Calculated properties

gaseous CF3CF2CHF2, name: 1,1,1,2,2,3,3-heptafluoropropane | B2GP-PLYP-D3(BJ)//ωB97X-D3(BJ) (remark: not checked against measurements; the ion is at best metastable) | adiabatic electron affinity (AEA) with a strongly stretched anion geometry -0.16 eV | vertical detachment energy of the anion (strongly elongated geometry) 3.23 eV
gaseous AlMe2(nBu), name: butyldimethylaluminium | B2GP-PLYP-D3(BJ)//ωB97X-D3(BJ) (remark: not checked against measurements; the ion is at best metastable) | electron affinity (adiabatic) -0.05 eV | E(neutral) − E(anion) at the anion's equilibrium geometry 0.67 eV
gaseous NO2, name: nitrogen dioxide | r²SCAN-D4//ωB97X-D3(BJ) (remark: this method's mean absolute error is over its lab check's limit) | electron affinity (adiabatic) 1.92 eV
gaseous Li(allyl), name: (allyl)lithium | r²SCAN-D4//ωB97X-D3(BJ) (remark: not checked against measurements; more diffuse functions might bind the anion more) | electron affinity (adiabatic) 0.25 eV | E(neutral) − E(anion) at the anion's equilibrium geometry 0.26 eV
gaseous ZrFCl, name: chlorofluorozirconium | r²SCAN-D4//ωB97X-D3(BJ) (remark: not checked against measurements; a ground state's spin is unsure) | electron affinity (adiabatic) 0.96 eV | E(neutral) − E(anion) at the anion's equilibrium geometry 1.09 eV
gaseous ZnH(NHtBu), name: (tert-butylamido)hydridozinc | B2GP-PLYP-D3(BJ)//ωB97X-D3(BJ) (remark: not checked against measurements; the ion is at best metastable) | electron affinity (adiabatic) -0.36 eV | E(neutral) − E(anion) at the anion's equilibrium geometry 0.44 eV
gaseous BMe2(NCO), name: (isocyanato)dimethylborane | PBE0-D3(BJ)//ωB97X-D3(BJ) (remark: not checked against measurements; the ion is at best metastable) | electron affinity (adiabatic) -0.26 eV | E(neutral) − E(anion) at the anion's equilibrium geometry 1.33 eV
gaseous BCl2(NSi2H6), name: dichloro(disilylamino)borane | PBE0-D3(BJ)//ωB97X-D3(BJ) (remark: not checked against measurements; the ion is at best metastable) | electron affinity (adiabatic) 0.14 eV | E(neutral) − E(anion) at the anion's equilibrium geometry 1.86 eV
gaseous C2HF5, name: pentafluoroethane | B2GP-PLYP-D3(BJ)//ωB97X-D3(BJ) (remark: not checked against measurements; the ion is at best metastable) | adiabatic electron affinity (AEA) with a strongly stretched anion geometry -0.80 eV | vertical detachment energy of the anion (strongly elongated geometry) 2.49 eV
gaseous SnH3(OMe), name: trihydrido(methoxo)tin | ωB97M-V//ωB97X-D3(BJ) (remark: not checked against measurements; the ion is at best metastable) | electron affinity (adiabatic) -0.01 eV | E(neutral) − E(anion) at the anion's equilibrium geometry 1.58 eV
gaseous GaMe(PH3), name: methyl(phosphine)gallium | ωB97M-V//ωB97X-D3(BJ) (remark: not checked against measurements; a structure keeps a stray imaginary mode; more diffuse functions might bind the anion more; the ion is at best metastable) | electron affinity (adiabatic) -0.15 eV | E(neutral) − E(anion) at the anion's equilibrium geometry 0.06 eV
gaseous In(NHMe), name: (methylamido)indium | r²SCAN-D4//ωB97X-D3(BJ) (remark: not checked against measurements; more diffuse functions might bind the anion more) | electron affinity (adiabatic) 0.25 eV | E(neutral) − E(anion) at the anion's equilibrium geometry 0.24 eV
gaseous Mo(CO)6, name: hexacarbonylmolybdenum | PBE0-D3(BJ)//ωB97X-D3(BJ) (remark: not checked against measurements) | electron affinity (adiabatic) 0.60 eV | E(neutral) − E(anion) at the anion's equilibrium geometry 1.55 eV
gaseous ZrCpBr2, name: dibromo(cyclopentadienyl)zirconium | PBE0-D3(BJ)//ωB97X-D3(BJ) (remark: not checked against measurements; a ground state's spin is unsure) | electron affinity (adiabatic) 1.14 eV | E(neutral) − E(anion) at the anion's equilibrium geometry 1.33 eV
gaseous Si(NH2), name: amidosilicon | ωB97M-V//ωB97X-D3(BJ) (remark: not checked against measurements; a ground state's spin is unsure; the ion is at best metastable) | electron affinity (adiabatic) -0.07 eV | E(neutral) − E(anion) at the anion's equilibrium geometry 0.21 eV
gaseous Co(O)H2, name: dihydridooxocobalt | CCSD(T)//ωB97X-D3(BJ) (remark: not checked against measurements; spin-contaminated; a species has a lower, rearranged form; a ground state's spin is unsure; the neutral has a lower form) | electron affinity (adiabatic) 2.38 eV
gaseous TeOF3, name: trifluorooxotellurium | B2GP-PLYP-D3(BJ)//ωB97X-D3(BJ) | electron affinity (adiabatic) 4.80 eV
gaseous Sb(NMe2)3, name: tris(dimethylamido)antimony | B2GP-PLYP-D3(BJ)//ωB97X-D3(BJ) (remark: not checked against measurements; the ion is at best metastable) | electron affinity (adiabatic) -0.29 eV | E(neutral) − E(anion) at the anion's equilibrium geometry 0.66 eV
gaseous ZrOBr, name: bromooxozirconium | ωB97M-V//ωB97X-D3(BJ) (remark: not checked against measurements; spin-contaminated) | electron affinity (adiabatic) 1.58 eV | E(neutral) − E(anion) at the anion's equilibrium geometry 1.63 eV
gaseous As4, name: tetraarsenic | ωB97M-V//ωB97X-D3(BJ) (remark: not checked against measurements) | electron affinity (adiabatic) 0.36 eV | E(neutral) − E(anion) at the anion's equilibrium geometry 1.37 eV
gaseous NHtBu, name: tert-butylaminyl radical | r²SCAN-D4//ωB97X-D3(BJ) (remark: this method's mean absolute error is over its lab check's limit) | electron affinity (adiabatic) 0.63 eV
gaseous GeHMe2Cl, name: chlorodimethylgermane | ωB97M-V//ωB97X-D3(BJ) (remark: not checked against measurements; the ion is at best metastable; a dipole-bound anion wouldn't show in this basis) | electron affinity (adiabatic) -0.17 eV
gaseous AlMeF2, name: difluoro(methyl)aluminium | PBE0-D3(BJ)//ωB97X-D3(BJ) (remark: not checked against measurements) | electron affinity (adiabatic) 0.49 eV | E(neutral) − E(anion) at the anion's equilibrium geometry 1.44 eV
gaseous AgCl(PMe3), name: chloro(trimethylphosphine)silver | B2GP-PLYP-D3(BJ)//ωB97X-D3(BJ) (remark: not checked against measurements; the ion is at best metastable; a dipole-bound anion wouldn't show in this basis) | electron affinity (adiabatic) -0.18 eV